| Crystal | Symmetry | System | Functional | Néel temperature from linear-response theory [K] |
|---|---|---|---|---|
| VMnB$_3$ | Cmcm, orthorhombic | transition: Néel | r2SCAN linear response, Monte Carlo | 821 |
| Mg3NiO4 | Pm-3m | transition: Néel | r2SCAN linear response, Monte Carlo | 485 |